DFT results

tetragonal Mg3Lu4Al intermetallic in P4/mmm was studied in SevenNet-0 (machine-learned potential), where its G_VRH equals 14.44 GPa, its Young's modulus (Voigt–Reuss–Hill average) equals 39.37 GPa, its C11 equals 60.32 GPa, its C12 equals 43.90 GPa, its C13 equals 41.95 GPa and its C33 equals 57.06 GPa.
Within MACE-MPA-0 (machine-learned potential), orthorhombic BaIn2 intermetallic in Imma is found to have a G_VRH of 17.90 GPa, a Young's modulus (Voigt–Reuss–Hill average) of 44.57 GPa, a Poisson's ratio (Hill) of 0.245, a longitudinal wave speed cL in a polycrystal of 2.935 km s⁻¹, an aggregate shear-wave velocity VS of 1.706 km s⁻¹ and a ΘD (elastic) of 175.7 K.